| Crystal | Space group | Theory | Remark | Highest Γ-point phonon frequency [cm⁻¹] |
|---|---|---|---|---|
| tetragonal Mn$_{2}$MgO$_{4}$ | #88 | r2SCAN+U | without LO-TO splitting | 651 |
| trigonal MnMg$_{2}$F$_{6}$ | #162 | r2SCAN+U | without LO-TO splitting | 474 |
| monoclinic HgPb$_{2}$O$_{2}$I$_{2}$ | #12 | r2SCAN+rVV10 | without LO-TO splitting | 504 |
| tetragonal BaO$_{10}$ | #124 | DFT-PBEsol | without LO-TO splitting | 1501 |
| cubic Cr$_{4}$InNiSe$_{8}$ | #216 | DFT-r2SCAN | without LO-TO splitting | 291 |
| monoclinic Sn$_{2}$MnF$_{6}$ | #15 | r2SCAN+U | has imaginary modes; without LO-TO splitting | 477 |
| orthorhombic CdHg$_{2}$Te$_{2}$S | #36 | r2SCAN+rVV10 | without LO-TO splitting | 273 |
| MgP4 | P21/c | DFT-r2SCAN | without LO-TO splitting | 490 |
| tetragonal Ta$_{5}$LaK$_{2}$O$_{15}$ | #127 | DFT-r2SCAN | has imaginary modes; without LO-TO splitting | 951 |
| HfWO4 | Cmmm | r2SCAN+U | without LO-TO splitting | 1056 |
| tetragonal TiNdNaO$_{4}$ | #129 | DFT-r2SCAN | has imaginary modes; without LO-TO splitting | 906 |
| SrCuF4 | I4/mcm | PBEsol+U | without LO-TO splitting | 488 |
| tetragonal CuAg$_{2}$SbSe$_{4}$ | #121 | r2SCAN+rVV10 | without LO-TO splitting | 217 |
| rhombohedral BaZn$_{3}$V$_{2}$O$_{10}$H$_{2}$ | #166 | DFT-r2SCAN | has imaginary modes; without LO-TO splitting | 3033 |
| cubic Mg$_{3}$B$_{7}$O$_{13}$Cl | #219 | DFT-r2SCAN | has imaginary modes; without LO-TO splitting | 1275 |
| monoclinic TaGdO$_{4}$ | #13 | DFT-PBEsol | without LO-TO splitting | 792 |